Computed values

Crystal & System & Method & Shortest bond from adsorbate N to surface Ti [Å] & Shortest hydrogen bond (N-H···N, from the adsorbate's H to the acceptor) [Å] & Largest change in N-H bond length on adsorption [Å] & Largest change in C-N bond length on adsorption [Å] & Largest change in N-N bond length on adsorption [Å] \\
\hline
1,2,4-triazole adsorbed on bare TiN(100) & molecular adsorption, coverage 0.86 nm⁻² & r²SCAN+rVV10 & 2.24 & 2.13 & 0.017 & -0.008 & -0.003 \\